Simulation summary

Formula	Space group	Case	Method	Result
Au	Fm-3m	(001) surface, 8.3 Å film	PBEsol	average DOS within approximately ±0.2 eV of the Fermi level 0.282 states/eV per atom
Nb2W3Mo2	Fmm2	Ta substituting for Mo (site 1 of 2), 25% Ta	r2SCAN	average DOS within approximately ±0.4 eV of the Fermi level 0.560 states/eV per atom
orthorhombic NiPtTi2Si2	Pmc21	neutral Si monovacancy (V(Si)) (site 2 of 2), 24-atom cell, from the pure elements	MACE-MPA-0 (machine-learned potential)	formation energy E_f 3.04 eV
H2NiO2	P-3m1	sheet, 1 layer	LDA+U	maximum local spin moment 1.689 μB
(11-20)-oriented rhombohedral BiSb surface	R3m	13.3 Å film	HSEsol	calculated smallest direct gap 0.532 eV
orthorhombic Co2MoB4	Immm	-	LDA	average DOS within approximately ±0.2 eV of the Fermi level 0.257 states/eV per atom
AlGaAu	-	(110) slab, about 11 Å thick, with Sn for the outermost Al	WC	E_vac − E_F 4.37 eV
tetragonal CuIrMo6	P4/mmm	W on the Mo site (W(Mo)) (next to 4 Ir and 8 Mo), 4.17% W	PBE	lattice parameter a 3.925 Å; lattice parameter c 7.869 Å; avg. dopant–NN distance (12 neighbors) 2.795 Å; relative change in mean atomic volume 0.049 %